Compound	Space group	Functional	Volume per atom [A^3/atom]
Fe₂LiO₃	Cc	r2SCAN+U	10.9